Computed values

hafnium oxide (HfO2) in Pca2_1, complex of Zr incorporated on the Hf sublattice and Ti incorporated on the Hf sublattice, charge -2, spin 1, about C1 symmetry, nucleus: Hf with 7 O at 2.06 to 2.22 Å, 3.45 Å from the atom with the most spin by PBEsol on HSE06 geometries (remark: hardly checked against measurements for such a metal; the electron may be partly the host's own; the isotropic part lacks core polarization) → ¹⁷⁷Hf Fermi contact hyperfine interaction 5.33 MHz, dipolar ¹⁷⁷Hf hyperfine coupling constant T (A∥ = a_iso + 2T) -0.26 MHz